{"compound": "AlK₅S₄", "space_group": "I4̄", "method": "r2SCAN meta-GGA", "calculated least direct gap [eV]": 2.48}
{"compound": "Be₂Ir₂Ti", "space_group": "I4/mmm", "method": "r2SCAN meta-GGA", "volume [Å³/atom]": 12.4}
{"compound": "CaCdSi", "space_group": "P6₃/mmc", "method": "DFT (PBEsol)", "calculated band gap [eV]": 0.00}
{"compound": "InAlO3", "space_group": "R3m", "method": "r2SCAN meta-GGA", "calculated band gap [eV]": 2.91}
{"compound": "F₄LiY", "space_group": "P4/nbm", "lab value": "F4LiY (I41/a): density = 3.98 g/cm³ (single crystal, 300 K)", "method": "r2SCAN meta-GGA", "density [g/cm³]": 4.06, "energy above competing phases [meV/atom]": 17}
{"compound": "GaO₃Rh", "space_group": "R3̄", "method": "r2SCAN meta-GGA", "density [g/cm³]": 7.19, "cohesive energy [eV/atom]": 4.79}
{"compound": "Si: silicon with 1 C added and 3 Si removed, in charge state −2, structure eca23d", "method": "r2SCAN meta-GGA", "energy from the start [eV]": -0.59}
{"compound": "Ba₃Mo₄P₆Rh₂", "space_group": "I4/mmm", "method": "DFT (PBE)", "formation energy [eV/atom]": -0.78}
{"compound": "GaSb with Cd impurities at 10^18.93 cm⁻³, grown at 520 °C under conditions corresponding to 0.5 on a scale from anion-poor (0) to anion-rich (1)", "method": "VASP (PBEsol with hybrid band edges)", "remark": "in holes, at the solubility limit", "log10 of the doping limit per cm³": 19.47}
{"compound": "GaSe with Zn impurities at 10^17.6 cm⁻³, grown at 800 °C under conditions corresponding to 1 on a scale from anion-poor (0) to anion-rich (1)", "method": "VASP (PBEsol with hybrid band edges)", "log10 of the holes per cm³": 15.61, "supersaturation [eV]": -0.0368}
{"compound": "MgO₃Te", "space_group": "R3̄", "method": "HSE06+D3", "formation energy [eV/atom]": -1.80}
{"compound": "Cu2HfBr6", "space_group": "R-3", "system": "(01-12) surface", "method": "r²SCAN+D4", "surface energy [J/m2]": 0.11}